Calculated properties

Mo1 O6 Sn1 Sr1(11-20) in P312, 8.0 Å film by DFT (PBEsol) => E_surf 0.86 J m⁻²